| Crystal | System | Method | Remark | Result |
|---|---|---|---|---|
| bare TaN(100) (cubic, distorted) | full inhibitor layer of butylphosphonic acid (bound by BuPO3H2 → PC4H10O3* + ½ H2), lateral cell area 1.54 nm², 5.2 molecules per square nanometre | r²SCAN+rVV10 | its electronic state is in doubt; r2SCAN+rVV10's magnetism here may be an artefact | E_vac − E_F 2.48 eV |
| OH-terminated amorphous HfO2 (6.7 OH nm⁻²) | reaction imidazole* → imidazole at a full inhibitor layer of imidazole (bound by imidazole + OH* → C3H3N2* + H2O; 3.3 per nm²), lateral cell area: 1.19 nm² | r²SCAN+rVV10 | this method missed its lab check on layers' densities and losses; one patch of a glass that a learned potential made | ΔE_rxn to the separated products 1.86 eV |
| α-cristobalite SiO2(101) with 4.9 Cl per nm² | reaction Cl* + MoOCl4 → MoOCl5* (bound by one of its O in the place of that Cl), 1.63 nm² cell | optB88-vdW//r²SCAN+rVV10 | r2SCAN+rVV10 missed its lab check on barriers | activation barrier relative to the adsorbed state 1.35 eV; transition-state energy relative to the separated reactants 0.75 eV |
| OH-terminated amorphous Al2O3 (7.2 OH nm⁻²) | reaction MoF6 → MoF5* + F* at a full inhibitor layer of ethanol (bound by EtOH + OH* → C2H5O* + H2O; 5.4 per nm²), A = 1.11 nm², P = 10 Pa | transition-state theory on rev-vdW-DF2//r²SCAN+rVV10 | not checked against measurements; one patch of a glass that a learned potential made; the slab has a lower form; with estimated vibrations | base-10 logarithm of the unimolecular rate constant from the adsorbed state in s⁻¹ at 400 °C 6.4 |
| bare W(110) | dichlorobis(cyclopentadienyl)hafnium adsorbed on a full inhibitor layer of butanethiol (bound by BuSH → C4H9S* + ½ H2; 6.1 per nm²), 1.48 nm² cell | optB88-vdW//r²SCAN+rVV10 | not checked against measurements | molecular adsorption energy, E(surface + molecule) − E(surface) − E(molecule) -0.52 eV |
| amorphous Si3N4 with 4.3 NH2 and 4.3 NH per nm², carrying the product of N-H* + MoCp2H2 → N-MoH2(C5H5)* + CpH | H2 adsorbed, 1.16 nm² cell | r²SCAN+rVV10 | includes a rearrangement of the surface; one patch of a glass that a learned potential made; the slab has a lower form | change in the surface-normal dipole moment per cell on adsorption, positive if its positive end is on the vacuum side 0.22 e Å; ΔZPE for adsorption 0.18 eV; ΔS_ads (harmonic, 250 °C, 1 bar) -131 J/(mol K) |
| bare Co(0001) | reaction RuCpEt(CO)2 → C9H9O2Ru* + H* (by C-H scission; RuCpEt(CO)2 = dicarbonyl(cyclopentadienyl)(ethyl)ruthenium), 0.84 nm² cell | rev-vdW-DF2//r²SCAN+rVV10 | not checked against measurements | ΔE_rxn (separated reactants → adsorbed products) -1.94 eV |
| bare TiN(100) | reaction W(CO)6 → W(CO)5* + CO* at a full inhibitor layer of aniline (bound by aniline → C6H6N* + ½ H2; 4.5 per nm²), 1.78 nm² cell, gas at 10 Pa | transition-state theory on optB88-vdW//r²SCAN+rVV10 | not checked against measurements; an unconfirmed saddle; its electronic state is in doubt; with estimated vibrations | activation energy for reaction out of the adsorbed state from the Arrhenius equation at 250 °C 2.22 eV; base-10 logarithm of the unimolecular rate constant from the adsorbed state in s⁻¹ at 250 °C -10.6; log10 of the forward turnover frequency in s⁻¹ at 250 °C, neglecting the reverse reaction -20.0 |
| Cu (111), bare | bis(cyclopentadienyl)nickel adsorbed, lateral cell area: 0.88 nm² | RPBE//r²SCAN+rVV10 | not checked against measurements | molecular adsorption energy, E(surface + molecule) − E(surface) − E(molecule) 0.34 eV |
| Si(100)-(2×1), with one H on each dimer atom, carrying the product of Si-H* + MoCp2H2 → Si-MoH2(C5H5)* + CpH | reaction MoH2(C5H5)* + H2 → MoH3* + CpH, 1.18 nm² cell | rev-vdW-DF2//r²SCAN+rVV10 | not checked against measurements; the precursor's own reaction is doubtful | ΔE_rxn (separated reactants → adsorbed products) 0.20 eV; E(separated products) − E(separated reactants) 2.95 eV; desorption energy of the gaseous by-product 2.75 eV |
| hydroxylated h-La2O3(0001) with 10.0 OH nm⁻² | reaction [C6H6N]* + MoO2Cl2 → Cl* + [C6H6N]MoO2Cl at a full inhibitor layer of aniline (bound by aniline + OH* → C6H6N* + H2O; 3.3 per nm²), A = 1.20 nm², P = 10 Pa | transition-state theory on optB88-vdW//r²SCAN+rVV10 | not checked against measurements; from a constrained structure, not a true saddle; other bonds change too; the constraint may raise the top; the separated products may be too high; the slab has a lower form; the surface has many forms, and lower ones may exist; with estimated vibrations | log10 of the net rate per site in s⁻¹ at 250 °C, ignoring competing reactions 0.7; log10 of the net rate per site in s⁻¹ at 400 °C, ignoring competing reactions 0.3; log10 of the net rate per site in s⁻¹ at 550 °C, ignoring competing reactions 0.0 |
| OH-terminated amorphous InGaZnO4 (6.9 OH nm⁻²) | reaction Ru(dmbd)(CO)3 → Ru(dmbd)(CO)2* + CO (Ru(dmbd)(CO)3 = tricarbonyl(2,3-dimethylbutadiene)ruthenium), A = 1.16 nm², P = 10 Pa | transition-state theory on r²SCAN+rVV10 | this method missed its lab check on sticking probabilities; one patch of a glass that a learned potential made; the slab has a lower form | activation energy for reaction out of the adsorbed state from the Arrhenius equation at 250 °C 1.46 eV; log10 of the frequency factor for reaction of the adsorbed molecule in s⁻¹ at 250 °C 12.6; base-10 logarithm of the unimolecular rate constant from the adsorbed state in s⁻¹ at 250 °C -1.4; lg(k_rev/s⁻¹), T = 250 °C 7.4; lg of the reactive collision probability at the surface at 250 °C -11.6 |
| Ru (0001), bare | reaction HfCp2Me2 → C12H15Hf* + H* (by C-H scission; HfCp2Me2 = bis(cyclopentadienyl)dimethylhafnium) at a full inhibitor layer of trimethoxy(propyl)silane (bound by Si(nPr)(OMe)3 → SiC6H15O3* + ½ H2; 1.9 per nm²), less one molecule per cell,, A = 1.57 nm², P = 10 Pa | transition-state theory on optB88-vdW//r²SCAN+rVV10 | not checked against measurements; assumes that the H is carried off; with estimated vibrations | log10 of the net rate per site in s⁻¹ at 150 °C, ignoring competing reactions 4.1; log10 of the net rate per site in s⁻¹ at 250 °C, ignoring competing reactions 4.1; log10 of the net rate per site in s⁻¹ at 350 °C, ignoring competing reactions 4.1 |
| bare WC(0001) with W termination | MoF6 adsorbed, lateral cell area: 0.88 nm² | rev-vdW-DF2//r²SCAN+rVV10 | not checked against measurements | molecular adsorption energy, E(surface + molecule) − E(surface) − E(molecule) -2.41 eV |
| Mo(110), with half a layer of O in threefold hollows (2×1) | reaction HfCp(NMe2)3 → C11H22HfN3* + H* (by C-H scission, on the surface's metal atoms; HfCp(NMe2)3 = (cyclopentadienyl)tris(dimethylamido)hafnium), 1.12 nm² cell, gas at 10 Pa | transition-state theory on rev-vdW-DF2//r²SCAN+rVV10 | this method missed its lab check on sticking probabilities; a lower path may exist; other bonds change too; with estimated vibrations | lg(k_rev/s⁻¹), T = 250 °C -1.5; lg of the reactive collision probability at the surface at 250 °C -0.7 |
| bare NiAl(110) | reaction Hf(NMe2)4 → C8H23HfN4* + H* (by C-H scission; Hf(NMe2)4 = tetrakis(dimethylamido)hafnium) at a full inhibitor layer of butanethiol (bound by BuSH → C4H9S* + ½ H2; 6.5 per nm²), 0.92 nm² cell | r²SCAN+rVV10 | not checked against measurements; a surface atom is drawn up, over an unknown barrier; crowded by its periodic images; from a constrained structure, not a true saddle; the inhibitors move aside, over an unknown barrier | activation barrier relative to the adsorbed state 6.93 eV |